DFT results

PBEsol predicts that C1 Hf3 N2 [Fmmm, no. 69] has an electronic DOS in a window of about ±0.4 eV centered on the Fermi energy of 0.225 states/eV per atom.
PBE predicts that the Cu3Au-type TiZn₃ (1 1 1) surface (6.7 Å slab) (remark: doubtful: it includes the strain energy of another functional's geometry) has a surface energy γ of 1.54 J m⁻².
r2SCAN predicts that V substituting for Mo (site 2 of 2) in δ-MoN [P63mc] (1 in 16) has a lattice parameter a of 5.725 Å, a c lattice constant of 5.616 Å, an avg. dopant–NN distance (6 neighbors) of 2.119 Å and a lattice volume change on a per-atom basis of -0.803 %.
r2SCAN predicts that the Se1 Te5 Zn6 (1 0 0) surface [C2, no. 5] (19.1 Å slab) (remark: doubtful: it includes the strain energy of another functional's geometry) has a surface energy γ of 0.31 J m⁻².
r2SCAN gives Ge3 La1 Rh1 [I4mm, no. 107] a V/N of 19.8 Å³ per atom.
HSE06@PBE gives Al1 As2 Ga3 P2 [Cm, no. 8] a calculated Eg^dir of 1.907 eV.
PBE+D3(BJ) predicts that Br replacing S (Br_S) (next to 3 Sb) in a sheet of Bi2 S3 Sb2 Te3 (1 out of 6) (remark: doubtful) has a total spin magnetic moment of the cell of 0.000 μB and a largest single-site spin moment (m_max) of 0.000 μB.
PBE predicts that the Al1 Ni1 Y1 (10-10) surface [P-62m, no. 189] (12.1 Å slab) has a calculated band gap Eg of 0.00 eV.
PBE+D3(BJ) gives a freestanding sheet of Bi1 S1 Sb1 Te2 [R3m, no. 160] (1-layer slab) an electron effective mass m* of 0.10 m_e.
PET-OMAD-S (machine-learned potential) gives SnSi4Ge3C2 [Imm2] a V/N of 17.2 Å³ per atom.
r2SCAN+D3(BJ) predicts that a freestanding sheet of Mo1 Se1 Te1 [P-3m1, no. 164] (1-layer slab) has a hole effective mass mh* harmonically averaged over directions of 0.760 m_e.
PBEsol gives neutral antisite Ge on the W sublattice (Ge_W) in Ge1 Si1 W1 [I4mm, no. 107] (27-atom supercell, elemental reference states) a formation energy E_f of 3.97 eV.
HSE06@PBE predicts that As replacing Sb (As_Sb) in Al1 Sb1 (1 out of 16) has a calculated widest DOS gap near the Fermi level EF of 1.783 eV and a calculated electronic gap between occupied and empty levels of 1.783 eV. Experimentally, undoped Al1 Sb1 (zincblende, F-43m) has a band gap of 1.63 eV.
PET-OMat-S (machine-learned potential) predicts that the Al2 Ga2 Sr1 (0 1 0) surface [C2/m, no. 12] (8.8 Å slab) has a surface energy γ of 0.67 J m⁻².
PBE+rVV10L predicts that NbSeTe [P63mc] has an electronic DOS in a window of about ±0.2 eV centered on the Fermi energy of 1.001 states/eV per atom.
GFN1-xTB (tight binding) predicts that ordered Si₀.₅Ge₀.₅ [Cm, no. 8] has a calculated widest DOS gap near the Fermi level EF of 0.267 eV and a calculated electronic gap between occupied and empty levels of 0.267 eV. In the lab, Si0.5Ge0.5 (alloy, amorphous) shows an optical gap of 1.43 eV (film, hydrogenated a-Si,Ge:H, about 50 at.% Ge, magnetron sputtered, Tauc plot).
MACE-MPA-0+D3(BJ) (machine-learned potential) predicts that a freestanding sheet of As1 Br2 Cl1 Sb2 [Pmn2₁, no. 31] (N = 2 layers) (remark: doubtful: the cells may differ in a second way, such as a distortion that only some of them made, so their differences needn't come from the stated change) has a cleavage energy Ecl of -0.38 J m⁻².
SevenNet-l3i5 (machine-learned potential) gives a neutral missing Zn atom (V_Zn) (site 1 of 2) in Cd1 Mg1 O4 Zn2 [P3m1, no. 156] (32-atom supercell, elemental reference states) a formation energy E_f of 5.36 eV.
PBE predicts that the Mo1 Si2 Ti1 (1 0 0) surface [Pmn2₁, no. 31] (3.9 Å slab) has an E_vac − EF of 4.47 eV.
rigid-ion Morse (force field) predicts that the (001) surface of GeSnO4 [P21/c] (7.7 Å film) has a surface energy γ of 1.95 J m⁻².
PBE gives ordered In₀.₅Ga₀.₅P [P3m1, no. 156] a lattice parameter a of 4.056 Å and a c lattice constant of 19.94 Å.
PBEsol gives As replacing P (As_P) (4-fold site) in Ba1 P2 Pd2 [Fmmm, no. 69] (1 out of 12) an electronic DOS in a window of about ±0.4 eV centered on the Fermi energy of 0.387 states/eV per atom.
r2SCAN+D3(BJ)-ATM gives the Mg1 O3 Zn2 (11-20) surface [P3m1, no. 156] (6.5 Å slab) an IP of 5.82 eV.
PBE predicts that the C3 Nb2 Ta1 (0 0 1) surface [I4/mmm, no. 139] (6.7 Å slab) has an average nearest-neighbour interatomic distance of 2.169 Å, a geometric slab thickness excluding atomic radii of 4.607 Å and a shortest interatomic contact of 2.091 Å.